SnTaSe2 (P-6m2), (11-20) facet, 8.5 Å thick layer by PBEsol → surface energy 0.97 J/m2
NiRuNbMg (F-43m) by r²SCAN → volume 14.6 Å³/atom
PtNa2Te2 (Cmc21), (010) facet, 11.4 Å thick layer by r²SCAN → mean distance to the nearest neighbour 2.820 Å, distance between the film's outermost nuclei 11.28 Å, shortest distance between two atoms 2.633 Å
HfRh4Zn2Al (P4/mmm), Ge substituting for Al, 1 in 4 by r²SCAN+D3(BJ) → density of states within about 0.4 eV of the Fermi level 0.200 states/eV per atom
PbSn3Fe2 (Fmm2) by SevenNet-l3i5 (machine-learned potential) → shear modulus (Hill average) 18.62 GPa, Young's modulus (Hill average) 51.53 GPa, highest zone-centre vibration of the computed cell 159.9 cm⁻¹, energy of mixing from FeSn2 and FePb2 in the I4/mcm structure 24.33 meV/atom, Poisson's ratio (Hill average) 0.384, longitudinal speed of sound in a polycrystal 3.262 km/s
ordered Sc0.375Ga0.375Al0.25N (C2/m) by LC-ωPBE → calculated widest gap near the Fermi level 8.115 eV, calculated gap between filled and empty levels 8.115 eV
PtCo2V (P4/mmm), Cu_Co, 1/16 substitution by r²SCAN (remark: doubtful) → lattice constant a 3.688 Å, lattice constant c 3.668 Å, mean distance from the doped site to its 12 nearest neighbours 2.630 Å, change in volume per atom 0.465 %
Sc4SbTeSeS (P2/m) by PET-MAD-S 1.6 (machine-learned potential) → transverse speed of sound in a polycrystal 2.943 km/s, elastic Debye temperature 347.3 K
ordered YPt2In0.5Ga0.5 (P-3m1), (10-10) facet, 3.8 Å thick layer by v2-sregTM → work function 3.72 eV
ordered Sc4Pt2CuZn0.5Cd0.5 (P2/m) by PET-OMAD-S (machine-learned potential) → transverse speed of sound in a polycrystal 2.321 km/s, elastic Debye temperature 298.7 K
CuAg6 (R-3m), (11-20) facet, 5.7 Å thick layer by HISS → density of states within about 0.2 eV of the Fermi level 0.264 states/eV per atom
TaNb10 (C2/m), (001) surface, 14.1 Å film by r²SCAN+SOC → work function 3.62 eV